Simulation summary

* dissociation of adsorbed CH<sub>3</sub>CHCH<sub>2</sub> into adsorbed CH<sub>2</sub>CHCH<sub>2</sub> and H on Ni(111): harmonic transition-state theory on optB88-vdW//rev-vdW-DF2 (remark: the same calculation in rev-vdW-DF2 missed its lab check on barriers) log10 k<sub>f</sub>(200 °C) in s⁻¹ 8.5, log10 k<sub>f</sub>(300 °C) in s⁻¹ 9.3, log10 k<sub>f</sub>(400 °C) in s⁻¹ 9.9, log10 of the reverse rate constant in s⁻¹ at 300 °C, per site at unit coverages 7.4, common logarithm of the reaction probability per molecule striking the surface from the gas at 300 °C 0.0
* cyclo[CCCH<sub>2</sub>CH<sub>2</sub>CCCH<sub>2</sub>CH<sub>2</sub>]* → cyclo[CCCH<sub>2</sub>CH<sub>2</sub>CCCH<sub>2</sub>CH]* + H* on Ir(211): harmonic transition-state theory on rev-vdW-DF2 (remark: this method missed its lab check on barriers) log10 k<sub>f</sub>(200 °C) in s⁻¹ 8.1, log10 k<sub>f</sub>(300 °C) in s⁻¹ 9.0, log10 k<sub>f</sub>(400 °C) in s⁻¹ 9.6, log10 of the reverse rate constant in s⁻¹ at 300 °C, per site at unit coverages 3.7
* the reaction AlHCl* → AlH* + Cl* on Al-terminated θ-CuAl2(001): harmonic transition-state theory on RPBE//rev-vdW-DF2 log10 k<sub>f</sub>(200 °C) in s⁻¹ 6.7, log10 k<sub>f</sub>(300 °C) in s⁻¹ 7.7, log10 k<sub>f</sub>(400 °C) in s⁻¹ 8.4, log10 of the reverse rate constant in s⁻¹ at 300 °C, per site at unit coverages 8.5
* reaction Ni(iPr-amd)2* + H* → Ni(iPr-amd)* + HiPr-amd* on Ni-terminated δ-Ni2Si(100) (axes b < a < c), HiPr-amd: N,N'-diisopropylacetamidine, iPr-amd: N,N'-diisopropylacetamidinate: harmonic transition-state theory on r2SCAN+rVV10//rev-vdW-DF2 (remark: the same calculation in rev-vdW-DF2 missed its lab check on barriers; only an estimate, as no saddle converged) log10 of the site-normalized forward rate constant in s⁻¹ at unit coverages, 200 °C -0.6, log10 of the site-normalized forward rate constant in s⁻¹ at unit coverages, 300 °C 1.9, log10 of the site-normalized forward rate constant in s⁻¹ at unit coverages, 400 °C 3.7, log10 of the reverse rate constant in s⁻¹ at 300 °C, per site at unit coverages -13.2
* dissociation step *CH<sub>2</sub>C → *CH<sub>2</sub> + *C on the (100) facet of TiN terminated by both N and Ti: harmonic transition-state theory on optB88-vdW//rev-vdW-DF2 (remark: the same calculation in rev-vdW-DF2 missed its lab check on barriers; the surface itself rearranges; only an estimate, as no saddle converged) log10 k<sub>f</sub>(200 °C) in s⁻¹ -5.2, log10 k<sub>f</sub>(300 °C) in s⁻¹ -1.8, log10 k<sub>f</sub>(400 °C) in s⁻¹ 0.4, log10 of the reverse rate constant in s⁻¹ at 300 °C, per site at unit coverages 13.1
* dissociation of adsorbed NH<sub>3</sub> into adsorbed NH<sub>2</sub> and H on W(110): harmonic transition-state theory on RPBE//rev-vdW-DF2 log10 k<sub>f</sub>(200 °C) in s⁻¹ 3.3, log10 k<sub>f</sub>(300 °C) in s⁻¹ 4.8, log10 k<sub>f</sub>(400 °C) in s⁻¹ 5.9, log10 of the reverse rate constant in s⁻¹ at 300 °C, per site at unit coverages -1.6, common logarithm of the reaction probability per molecule striking the surface from the gas at 300 °C -4.7
* reaction Rh(CH3C(O)CHC(CH2)O)(acac)2* → Rh(acac)2* + CH3C(O)CHC(CH2)O* on Rh(211), acac: acetylacetonate: harmonic transition-state theory on r2SCAN+rVV10//rev-vdW-DF2 (remark: the same calculation in rev-vdW-DF2 missed its lab check on barriers; the slab's lower magnetic state isn't used) log10 k<sub>f</sub>(200 °C) in s⁻¹ 3.7, log10 k<sub>f</sub>(300 °C) in s⁻¹ 5.7, log10 k<sub>f</sub>(400 °C) in s⁻¹ 7.1, log10 of the reverse rate constant in s⁻¹ at 300 °C, per site at unit coverages -2.7
* the reaction MoOCl4* + Si* → MoOCl3* + SiCl* on Si-terminated tetragonal MoSi2(112): harmonic transition-state theory on RPBE//rev-vdW-DF2 (remark: the surface itself rearranges) log10 of the site-normalized forward rate constant in s⁻¹ at unit coverages, 200 °C 4.1, log10 of the site-normalized forward rate constant in s⁻¹ at unit coverages, 300 °C 5.6, log10 of the site-normalized forward rate constant in s⁻¹ at unit coverages, 400 °C 6.6, log10 of the reverse rate constant in s⁻¹ at 300 °C, per site at unit coverages 1.8
* the reaction cyclo[C(CHC)CHCHCHCHCH]* + O* → cyclo[C(CHC)CHCCHCHCH]* + OH* on Ru(0001): harmonic transition-state theory on optB88-vdW//rev-vdW-DF2 (remark: the same calculation in rev-vdW-DF2 missed its lab check on barriers) log10 of the site-normalized forward rate constant in s⁻¹ at unit coverages, 200 °C -5.2, log10 of the site-normalized forward rate constant in s⁻¹ at unit coverages, 300 °C -2.0, log10 of the site-normalized forward rate constant in s⁻¹ at unit coverages, 400 °C 0.3, log10 of the reverse rate constant in s⁻¹ at 300 °C, per site at unit coverages 6.7
* reaction CNH2* → NH2* + C* on Si-terminated ZrSi2(021) (axes c < a < b): harmonic transition-state theory on rev-vdW-DF2 (remark: this method missed its lab check on barriers) log10 k<sub>f</sub>(200 °C) in s⁻¹ 7.6, log10 k<sub>f</sub>(300 °C) in s⁻¹ 8.6, log10 k<sub>f</sub>(400 °C) in s⁻¹ 9.3, log10 of the reverse rate constant in s⁻¹ at 300 °C, per site at unit coverages -6.1
* Ni–CH<sub>3</sub>NC(CH<sub>3</sub>)NCH<sub>2</sub> bond scission in Ni(CH<sub>3</sub>NC(CH<sub>3</sub>)NCH<sub>2</sub>)(Me-amd)* yielding Ni(Me-amd)* + CH<sub>3</sub>NC(CH<sub>3</sub>)NCH<sub>2</sub>* on NiSi(111) with Ni/Si termination, Me-amd: N,N'-dimethylacetamidinate: harmonic transition-state theory on RPBE//rev-vdW-DF2 (remark: the barrier may be far too high, as the path may not begin at the reactant's lowest pose) log10 k<sub>f</sub>(200 °C) in s⁻¹ 5.7, log10 k<sub>f</sub>(300 °C) in s⁻¹ 7.1, log10 k<sub>f</sub>(400 °C) in s⁻¹ 8.2, log10 of the reverse rate constant in s⁻¹ at 300 °C, per site at unit coverages 2.2
* reaction ring-C6* → chain-C6* on Si-terminated C54-TiSi2(111), chain-C6: a chain of bare carbon atoms, ring-C6: a ring of bare carbon atoms: harmonic transition-state theory on optB88-vdW//rev-vdW-DF2 (remark: the same calculation in rev-vdW-DF2 missed its lab check on barriers; the surface itself rearranges) log10 k<sub>f</sub>(200 °C) in s⁻¹ 2.4, log10 k<sub>f</sub>(300 °C) in s⁻¹ 4.4, log10 k<sub>f</sub>(400 °C) in s⁻¹ 5.8, decadic logarithm of the backward rate coefficient in s⁻¹ at 300 °C -3.5
* MoO<sub>2</sub>Cl<sub>2</sub>* + BH<sub>2</sub>* → MoO<sub>2</sub>Cl* + BH<sub>2</sub>Cl* on Mo(111): harmonic transition-state theory on RPBE//rev-vdW-DF2 (remark: the saddle has no imaginary mode on a rigid slab; the barrier may be too low, as DFT didn't follow the whole path; the saddle is mainly another motion than the bond's breaking) log10 of the site-normalized forward rate constant in s⁻¹ at unit coverages, 200 °C -2.6, log10 of the site-normalized forward rate constant in s⁻¹ at unit coverages, 300 °C 0.2, log10 of the site-normalized forward rate constant in s⁻¹ at unit coverages, 400 °C 2.2, log10 of the reverse rate constant in s⁻¹ at 300 °C, per site at unit coverages 3.0
* dissociation of star-shaped C4* into CCC* and C* on Si-terminated NbSi<sub>2</sub>(10-12), star-C4: three bare carbon atoms around a fourth: harmonic transition-state theory on RPBE//rev-vdW-DF2 (remark: the surface itself rearranges) log10 k<sub>f</sub>(200 °C) in s⁻¹ 4.0, log10 k<sub>f</sub>(300 °C) in s⁻¹ 5.7, log10 k<sub>f</sub>(400 °C) in s⁻¹ 6.9
* SiH<sub>3</sub>OC(CH<sub>3</sub>)(CHC(CH<sub>3</sub>)(O))(a) fragmentation to acac(a) + SiH<sub>3</sub>(a) on (011)-oriented IrSi with a terminating layer of Si (axes chosen so that b < a < c), acac: acetylacetonate: harmonic transition-state theory on rev-vdW-DF2 (remark: this method missed its lab check on barriers; a lower, chelated state may have been missed; the path may rise further; it probably has a faster way to split; only an estimate, as no saddle converged; further bonds break past the saddle) log10 k<sub>f</sub>(200 °C) in s⁻¹ 2.9, log10 k<sub>f</sub>(300 °C) in s⁻¹ 4.8, log10 k<sub>f</sub>(400 °C) in s⁻¹ 6.1
* reaction Co(EtCp)* → Co* + (EtCp)* on Al/Co-terminated CoAl(110): harmonic transition-state theory on RPBE//rev-vdW-DF2 (remark: may include the slab's own magnetism; DFT didn't follow the whole path) log10 k<sub>f</sub>(200 °C) in s⁻¹ -5.9, log10 k<sub>f</sub>(300 °C) in s⁻¹ -2.7, log10 k<sub>f</sub>(400 °C) in s⁻¹ -0.5
* TaHBr<sub>4</sub>* + H* → TaBr<sub>4</sub>* + H<sub>2</sub>* on Al-terminated Al<sub>3</sub>Ta(110): harmonic transition-state theory on optB88-vdW//rev-vdW-DF2 (remark: the same calculation in rev-vdW-DF2 missed its lab check on barriers) log10 of the site-normalized forward rate constant in s⁻¹ at unit coverages, 200 °C 1.0, log10 of the site-normalized forward rate constant in s⁻¹ at unit coverages, 300 °C 3.2, log10 of the site-normalized forward rate constant in s⁻¹ at unit coverages, 400 °C 4.7, log10 of the reverse rate constant in s⁻¹ at 300 °C, per site at unit coverages -1.2
* loss of one H atom from adsorbed CH<sub>3</sub>C(CH<sub>2</sub>)CH<sub>3</sub> to the surface, forming CH<sub>3</sub>C(CH<sub>2</sub>)CH<sub>2</sub>* and H*, on Si-terminated Mo<sub>3</sub>Si(110): harmonic transition-state theory on rev-vdW-DF2 (remark: this method missed its lab check on barriers) log10 k<sub>f</sub>(200 °C) in s⁻¹ 7.8, log10 k<sub>f</sub>(300 °C) in s⁻¹ 8.5, log10 k<sub>f</sub>(400 °C) in s⁻¹ 9.0, log10 of the reverse rate constant in s⁻¹ at 300 °C, per site at unit coverages 9.1, common logarithm of the reaction probability per molecule striking the surface from the gas at 300 °C -2.9
* cleavage of the bond between Al and the N(CH<sub>3</sub>)<sub>2</sub> ligand in Al(N(CH<sub>3</sub>)<sub>2</sub>)Br* yielding AlBr* and N(CH<sub>3</sub>)<sub>2</sub>* on Al-terminated γ-TiAl(110): harmonic transition-state theory on optB88-vdW//rev-vdW-DF2 (remark: the same calculation in rev-vdW-DF2 missed its lab check on barriers) log10 k<sub>f</sub>(200 °C) in s⁻¹ 3.8, log10 k<sub>f</sub>(300 °C) in s⁻¹ 5.5, log10 k<sub>f</sub>(400 °C) in s⁻¹ 6.7, log10 of the reverse rate constant in s⁻¹ at 300 °C, per site at unit coverages 9.1
* reaction Sc(CH3C(O)CHC(CH2)O)(acac)* → Sc(acac)* + CH3C(O)CHC(CH2)O* on Al/Sc-terminated Al3Sc(111), acac: acetylacetonate: harmonic transition-state theory on r2SCAN+rVV10//rev-vdW-DF2 (remark: the same calculation in rev-vdW-DF2 missed its lab check on barriers) log10 k<sub>f</sub>(200 °C) in s⁻¹ -9.3, log10 k<sub>f</sub>(300 °C) in s⁻¹ -5.4, log10 k<sub>f</sub>(400 °C) in s⁻¹ -2.7, log10 of the reverse rate constant in s⁻¹ at 300 °C, per site at unit coverages -0.1
* loss of one H atom from adsorbed CH<sub>3</sub>C(CH<sub>3</sub>)NCCH<sub>2</sub> to the surface, forming CH<sub>3</sub>C(CH<sub>2</sub>)NCCH<sub>2</sub>* and H*, on Si-terminated CoSi<sub>2</sub>(111): harmonic transition-state theory on rev-vdW-DF2 (remark: this method missed its lab check on barriers) log10 k<sub>f</sub>(200 °C) in s⁻¹ 5.1, log10 k<sub>f</sub>(300 °C) in s⁻¹ 6.3, log10 k<sub>f</sub>(400 °C) in s⁻¹ 7.2, log10 of the reverse rate constant in s⁻¹ at 300 °C, per site at unit coverages 7.0
* reaction Mo(NH)* → Mo* + NH* on Mo/N-terminated β-Mo2N(001): harmonic transition-state theory on optB88-vdW//rev-vdW-DF2 (remark: the same calculation in rev-vdW-DF2 missed its lab check on barriers; the program warned about an electronic state; the saddle has no imaginary mode on a rigid slab; the barrier may be too low, as DFT didn't follow the whole path) log10 k<sub>f</sub>(200 °C) in s⁻¹ 2.6, log10 k<sub>f</sub>(300 °C) in s⁻¹ 4.2, log10 k<sub>f</sub>(400 °C) in s⁻¹ 5.4
* splitting of CHNH* into CH* and NH* on the Al<sub>3</sub>Ti(110) surface with aluminum as the outermost layer: harmonic transition-state theory on r2SCAN+rVV10//rev-vdW-DF2 (remark: the same calculation in rev-vdW-DF2 missed its lab check on barriers) log10 k<sub>f</sub>(200 °C) in s⁻¹ 8.7, log10 k<sub>f</sub>(300 °C) in s⁻¹ 9.5, log10 k<sub>f</sub>(400 °C) in s⁻¹ 10.1, log10 of the reverse rate constant in s⁻¹ at 300 °C, per site at unit coverages -2.3
* the reaction HF* → F* + H* on Ru/Si-terminated CsCl-type RuSi(110): harmonic transition-state theory on rev-vdW-DF2 (remark: this method missed its lab check on barriers) log10 k<sub>f</sub>(200 °C) in s⁻¹ 6.3, log10 k<sub>f</sub>(300 °C) in s⁻¹ 7.2, log10 k<sub>f</sub>(400 °C) in s⁻¹ 7.7, log10 of the reverse rate constant in s⁻¹ at 300 °C, per site at unit coverages 0.8, common logarithm of the reaction probability per molecule striking the surface from the gas at 300 °C -4.8
* decomposition of CH<sub>2</sub>NH<sub>2</sub>* to CH<sub>2</sub>NH* and H* on the Sc/Si-terminated (010) surface of ScSi indexed with c < a < b: harmonic transition-state theory on r2SCAN+rVV10//rev-vdW-DF2 (remark: the same calculation in rev-vdW-DF2 missed its lab check on barriers) log10 k<sub>f</sub>(200 °C) in s⁻¹ 2.8, log10 k<sub>f</sub>(300 °C) in s⁻¹ 4.6, log10 k<sub>f</sub>(400 °C) in s⁻¹ 5.8, log10 of the reverse rate constant in s⁻¹ at 300 °C, per site at unit coverages 2.8
* elementary step SiF<sub>2</sub>N(CH<sub>3</sub>)<sub>2</sub>* → N(CH<sub>3</sub>)<sub>2</sub>* + SiF<sub>2</sub>* on Si-terminated PtSi(011) (b < a < c setting): harmonic transition-state theory on rev-vdW-DF2 (remark: this method missed its lab check on barriers) log10 k<sub>f</sub>(200 °C) in s⁻¹ 6.7, log10 k<sub>f</sub>(300 °C) in s⁻¹ 7.9, log10 k<sub>f</sub>(400 °C) in s⁻¹ 8.7, log10 of the reverse rate constant in s⁻¹ at 300 °C, per site at unit coverages 7.8
* the reaction Al(CH3)2Cl* → Al(CH3)Cl* + CH3* on Cu(111): harmonic transition-state theory on rev-vdW-DF2 (remark: this method missed its lab check on barriers) log10 k<sub>f</sub>(200 °C) in s⁻¹ 7.8, log10 k<sub>f</sub>(300 °C) in s⁻¹ 8.7, log10 k<sub>f</sub>(400 °C) in s⁻¹ 9.3, log10 of the reverse rate constant in s⁻¹ at 300 °C, per site at unit coverages 10.9, common logarithm of the reaction probability per molecule striking the surface from the gas at 300 °C -0.2
* dissociation of adsorbed Co(CH<sub>3</sub>C(O)CHC(CH<sub>2</sub>)O)(acac) into Co(acac)* and CH<sub>3</sub>C(O)CHC(CH<sub>2</sub>)O* on Co(0001), acac: acetylacetonate: harmonic transition-state theory on RPBE//rev-vdW-DF2 (remark: no saddle, and the path may rise further) log10 k<sub>f</sub>(200 °C) in s⁻¹ 6.1, log10 k<sub>f</sub>(300 °C) in s⁻¹ 7.4, log10 k<sub>f</sub>(400 °C) in s⁻¹ 8.3, log10 of the reverse rate constant in s⁻¹ at 300 °C, per site at unit coverages 8.1
* Si<sub>3</sub>H<sub>8</sub>* + Br* → SiH<sub>3</sub>SiH<sub>2</sub>SiH<sub>2</sub>* + HBr* on Si-terminated tetragonal WSi<sub>2</sub>(112): harmonic transition-state theory on RPBE//rev-vdW-DF2 log10 of the site-normalized forward rate constant in s⁻¹ at unit coverages, 200 °C -3.7, log10 of the site-normalized forward rate constant in s⁻¹ at unit coverages, 300 °C -0.9, log10 of the site-normalized forward rate constant in s⁻¹ at unit coverages, 400 °C 1.0, log10 of the reverse rate constant in s⁻¹ at 300 °C, per site at unit coverages 4.7
* the reaction CH2CNH* → CH2CN* + H* on Si-terminated TaSi2(10-12): harmonic transition-state theory on r2SCAN+rVV10//rev-vdW-DF2 (remark: the same calculation in rev-vdW-DF2 missed its lab check on barriers) log10 k<sub>f</sub>(200 °C) in s⁻¹ 1.5, log10 k<sub>f</sub>(300 °C) in s⁻¹ 3.6, log10 k<sub>f</sub>(400 °C) in s⁻¹ 5.1, log10 of the reverse rate constant in s⁻¹ at 300 °C, per site at unit coverages 4.3, common logarithm of the reaction probability per molecule striking the surface from the gas at 300 °C 0.0